hybrid DFT (HSE06) run on Al2Ag2Se3S (space group Cm), at 2 GPa finished: calculated band gap = 1.92 eV
hybrid DFT (HSE06) run on In8Bi7P (space group F-43m) finished: calculated band gap = 0.00 eV
hybrid DFT (HSE06) run on trigonal Cu₂NaTlSe₂ (space group P3̄m1) finished: calculated band gap = 0.88 eV
BEEF-vdW run on In3Al2AsSb4 (space group R3m), at 4.5 GPa finished: calculated band gap = 0.00 eV